Computed values

compound  functional  spin splitting of the valence band [meV]  valence-band linear Rashba/Dresselhaus spin-splitting coefficient [eV Å]  spin-orbit-induced spin splitting in the conduction band [meV]  CB spin-splitting coefficient α [eV Å]
anti-litharge copper(I) iodide  r2SCAN+SOC  0.00  0.00  0.00  0.00